{"formula": "the gas-phase reaction BMe2(OSiH3) → BMe(OSiH3) + Me", "xc": "a collision-limit estimate on r2SCAN-D4//PBE0-D3(BJ)", "remark": "not checked against measurements", "upper-limit estimate of log10(k∞ / s⁻¹) at T = 200 °C": -25.3, "upper-limit estimate of log10(k∞ / s⁻¹) at T = 300 °C": -17.7, "upper-limit estimate of log10(k∞ / s⁻¹) at T = 400 °C": -12.3}
{"formula": "rutile TiO2", "sg": "P42/mnm", "case": "vacancy of Ti, charge -1, spin 1/2, about C1 symmetry, nucleus: O with 1 O at 1.30 Å and 2 Ti at 2.14 to 2.37 Å, 1.3 Å from the atom with the most spin", "xc": "PBEsol on HSE06 geometries", "remark": "this charge is never the stable one; the state is in doubt", "a_iso(¹⁷O) [MHz]": -16.9, "A_dip(¹⁷O) (A∥ = A_iso + 2A_dip) [MHz]": -64.3, "CQ(¹⁷O) [MHz]": -13.1, "spin-up minus spin-down electron count in the atom's Voronoi cell [electrons]": 0.383}
{"formula": "diarsenic triselenide", "sg": "#12", "case": "C_Se center, Wyckoff position 4i, 3-fold coordinated by As at 2.64 Å on average, Δμi = 0 for all elements (elemental references)", "xc": "rev-vdW-DF2 with HSE06 band edges", "remark": "a lower state may be missing; not checked against measurements", "formation energy ΔEf with the Fermi level at the center of the bandgap [eV]": 3.77, "most stable charge state with the Fermi level at midgap [e]": -2}
{"formula": "gaseous ZnEt(NH3)", "case": "name: ammine(ethyl)zinc", "xc": "ωB97M-V//ωB97X-D3(BJ)", "remark": "not checked against measurements", "first adiabatic ionization energy [eV]": 4.91}